{"formula": "Ti2Pd2AlSb", "sg": "I-42d", "xc": "DFT-PBEsol", "remark": "doubtful", "electron effective mass m* [m0]": 0.88}
{"formula": "SrMg₄ (100) surface", "sg": "I4/m", "case": "10.8 Å thick film", "xc": "DFT-r2SCAN", "remark": "doubtful: the cells may differ in a second way, such as a distortion that only some of them made, so their differences needn't come from the stated change", "workfunction [eV]": 2.73}
{"formula": "LaCu2GaSn", "sg": "P4/nmm", "xc": "DFT-PBEsol", "formation energy per atom [eV per atom]": -0.50}
{"formula": "BaCaBi", "sg": "P4/nmm", "xc": "PET-OMat-S (machine-learned potential)", "elastic constant C44 [GPa]": 10.16, "Poisson's ratio (Voigt–Reuss–Hill average)": 0.261, "longitudinal wave velocity of the polycrystalline aggregate [km/s]": 2.724, "polycrystalline transverse sound velocity [km/s]": 1.548, "elastic Debye temperature θD [K]": 149.5}
{"formula": "La₂NiZnO₆", "sg": "C2/m", "case": "neutral vacant Ni site (VNi), periodic cell with 40 atoms", "xc": "DFT-PBEsol", "remark": "doubtful: the moment doesn't fit the electron count, so bands are partly filled on this k-mesh", "net spin magnetisation per cell [μ_B]": 1.553, "largest atomic spin magnetic moment [μ_B]": 0.220}
{"formula": "LaRu₂GeP", "sg": "I4mm", "case": "neutral vacant Ru site (VRu), supercell size: 25 atoms, reference: pure elements", "xc": "DFT-r2SCAN", "defect formation energy [eV]": 1.71}
{"formula": "Zr₂TaSe₅Te", "sg": "Cm", "case": "sheet, 1 ML", "xc": "optPBE-vdW", "remark": "doubtful", "workfunction [eV]": 5.10}
{"formula": "YRh₂Sn (100) surface", "sg": "I4/mmm", "case": "4.5 Å thick film", "xc": "TM", "near-Fermi-level density of states (DOS, window half-width ≈ 0.2 eV) [states/eV per atom]": 0.490}
{"formula": "Yb₃AuIn₃Ge₂ (101̄0) surface", "sg": "P6̄2m", "case": "6.3 Å thick film", "xc": "DFT-r2SCAN", "remark": "doubtful", "near-Fermi-level density of states (DOS, window half-width ≈ 0.2 eV) [states/eV per atom]": 2.981}
{"formula": "Sr2BaCa3N2Sb2", "sg": "Fmmm", "xc": "DFT-r2SCAN", "density ρ [g/cm^3]": 4.446, "average nearest-neighbor distance [Å]": 2.725, "lattice parameter along the a axis [Å]": 9.810, "unit-cell edge length b [Å]": 10.29, "cell parameter along the c axis [Å]": 10.42, "average distance from Ca to its 2 nearest neighbors [Å]": 2.449}
{"formula": "LaRhGa4Ge2", "sg": "P4/mmm", "xc": "DFT-PBEsol", "elastic constant C44 [GPa]": 38.60, "longitudinal wave velocity of the polycrystalline aggregate [km/s]": 4.264}
{"formula": "Pd2AgSe4", "sg": "I41/amd", "case": "Au substituting for Ag, 1 in 4", "xc": "DFT-r2SCAN", "near-Fermi-level density of states (DOS, window half-width ≈ 0.4 eV) [states/eV per atom]": 0.469}
{"formula": "DyRu₃B₂", "sg": "P6/mmm", "case": "C at the B position (CB), 1 out of 12", "xc": "DFT-r2SCAN", "near-Fermi-level density of states (DOS, window half-width ≈ 0.4 eV) [states/eV per atom]": 0.727, "spin polarisation of the electronic states near the Fermi level [%]": -6.91, "net spin magnetisation per cell [μ_B]": 27.87, "largest atomic spin magnetic moment [μ_B]": 4.982}
{"formula": "WMoS₄", "sg": "P6̄m2", "case": "Bi at the S position (BiS) (next to 3 Mo), 1 out of 16", "xc": "rVV10", "net spin magnetisation per cell [μ_B]": 0.938, "largest atomic spin magnetic moment [μ_B]": 0.160}
{"formula": "TiCo2Pt", "sg": "P4/mmm", "case": "neutral Co-on-Pt antisite, 32-atom cell", "xc": "DFT-PBEsol", "near-Fermi-level density of states (DOS, window half-width ≈ 0.4 eV) [states/eV per atom]": 1.036, "spin polarisation of the electronic states near the Fermi level [%]": -37.92, "net spin magnetisation per cell [μ_B]": 12.56, "largest atomic spin magnetic moment [μ_B]": 1.038}
{"formula": "ScPd₄As₂", "sg": "P4₂/mnm", "xc": "DFT-PBEsol", "min. optical phonon freq. at Γ (imag. as negative) [cm^-1]": 47.88}
{"formula": "CuGaSTe", "sg": "Cc", "xc": "DFT-HSE06", "mean atomic volume [Å3/atom]": 22.8}
{"formula": "YGaF₆", "sg": "Fm3̄m", "case": "neutral vacant Ga site (VGa), periodic cell with 32 atoms", "xc": "DFT-r2SCAN", "net spin magnetisation per cell [μ_B]": 3, "largest atomic spin magnetic moment [μ_B]": 0.495}
{"formula": "delafossite ScAgO₂ (112̄0) surface", "sg": "R3̄m", "case": "9.6 Å thick film", "xc": "MACE-MPA-0 (machine-learned potential)", "specific surface energy [J/m^2]": 0.93}
{"formula": "ferroelectric orthorhombic zirconium(IV) oxide (110) surface", "case": "10.9 Å thick film", "xc": "SevenNet-0 (machine-learned potential)", "specific surface energy [J/m^2]": 1.22, "measured": "ZrO2 (monoclinic, P21/c): mean surface energy = 1.9 J/m² (surface enthalpy, derived from experimental data)"}
{"formula": "Ir₄NbSn₇", "sg": "Fd3̄m", "case": "two solute atoms far from each other", "xc": "MACE-MPA-0 (machine-learned potential)", "pair binding energy (negative = bound) [eV]": 0.783}
{"formula": "Y₄SnPTe₂", "sg": "P2/m", "case": "neutral P on the Te site (PTe) (site 2 of 2), periodic cell with 32 atoms", "xc": "HLE17", "near-Fermi-level density of states (DOS, window half-width ≈ 0.4 eV) [states/eV per atom]": 0.302}
{"formula": "AgAuSn", "sg": "F-43m", "case": "(110) surface, 13.6 Å film", "xc": "DFT-r2SCAN", "workfunction [eV]": 4.49}
{"formula": "Y₃Ir₂In₄", "sg": "P6̄", "xc": "DFT-PBEsol", "bulk modulus K [GPa]": 96}
{"formula": "W₂MoAl", "sg": "P4₂/mmc", "case": "Zn at the Al position (ZnAl), 1 out of 8", "xc": "EV93", "near-Fermi-level density of states (DOS, window half-width ≈ 0.4 eV) [states/eV per atom]": 0.387}
{"formula": "Ti₂MnIn", "sg": "P4/mmm", "xc": "DFT-PBEsol", "remark": "without LO-TO splitting", "top zone-centre optical mode [cm^-1]": 299}
{"formula": "pyrochlore lanthanum stannate", "case": "Fe at the Sn position (FeSn), 1 out of 8", "xc": "DFT-r2SCAN", "theoretical occupied-unoccupied gap [eV]": 0.628}
{"formula": "ZrPtPdIn", "sg": "F4̄3m", "case": "neutral vacant Pd site (VPd), supercell size: 32 atoms, reference: pure elements", "xc": "r²SCAN+SOC", "remark": "doubtful: it includes the strain energy of another functional's geometry", "defect formation energy [eV]": 0.79}
{"formula": "TiRu2Pt2Al3", "sg": "P4mm", "xc": "PET-OMat-S (machine-learned potential)", "G_Hill [GPa]": 87.30, "E_VRH [GPa]": 227.5, "elastic constant C11 [GPa]": 286.1, "elastic constant C12 [GPa]": 155.7, "elastic constant C13 [GPa]": 130.0, "elastic constant C33 [GPa]": 329.5}
{"formula": "Sc₃Cu₃SeS₅", "sg": "P31m", "xc": "MACE-MPA-0 (machine-learned potential)", "polycrystalline transverse sound velocity [km/s]": 2.846, "elastic Debye temperature θD [K]": 356.0}
{"formula": "HfNbV₂C₄", "sg": "R3m", "case": "B at the C position (B_C) (site 8 of 8), 4.17% B-doped", "xc": "rev-vdW-DF2", "near-Fermi-level density of states (DOS, window half-width ≈ 0.4 eV) [states/eV per atom]": 0.417}
{"formula": "Ti3RuZn2", "sg": "P4/mmm", "case": "(110) surface, 10.9 Å film", "xc": "HISS", "theoretical bandgap energy [eV]": 0.00}